- bilayer of α-In2Se3 (fourfold side up) on α-In2Se3 (fourfold side down) in AbBcA AcBbA stacking, under +4% biaxial strain, stacking listed bottom to top, anions in uppercase: HSE06-D3(BJ) on r²SCAN+rVV10 geometries (remark: not checked against measurements; sensitive to the layer spacing, which this method didn't relax) energy relative to AbBcA BaCcB stacking 196.00 meV per unit cell